Simulation summary

Calculations on AgSbSe [Pnma] with MS-PBEl (remark: doubtful: it includes the strain energy of another functional's geometry) yield an enthalpy of formation of -0.1 eV/atom.